Simulation summary

Calculations on cubic Ni2ZrMg (Fm-3m, cubic) (+2.25% shear deformation between [001] and [110]) with r²SCAN+rVV10 yield an electronic density of states near the Fermi level (within about 0.2 eV) of 0.684 states/eV per atom, a Fermi velocity averaged over the Fermi surface of 4.805 10⁵ m/s, a ΔE vs. the undeformed cell of 1.669 meV/atom and a τ of 1.554 GPa. Calculations on tetragonal Cd4S2SeTe (P4mm, tetragonal) with LDA yield an electronic density of states near the Fermi level (within about 0.2 eV) of 0.168 states/eV per atom. Calculations on hexagonal molybdenum phosphide (uniaxially strained by +2.4% along [1-100]) with r²SCAN+SOC yield an electronic density of states near the Fermi level (within about 0.2 eV) of 0.403 states/eV per atom, a Fermi velocity averaged over the Fermi surface of 6.008 10⁵ m/s, a ΔE vs. the undeformed cell of 7.415 meV/atom and a uniaxial tensile stress (negative in compression) of 6.894 GPa. With r²SCAN, we obtain for orthorhombic CoFe (Amm2, orthorhombic) (remark: doubtful: it relaxed to a cell whose proportions differ from the given one's by over 8%) an electronic density of states near the Fermi level (within about 0.2 eV) of 0.770 states/eV per atom, an electron spin polarization in an energy window around EF of -66.33 % and a highest spin moment of any atom of 2.925 Bohr magnetons. Measurements on CoFe (Pm-3m) find an ordered moment of 2.9 μB (for Fe).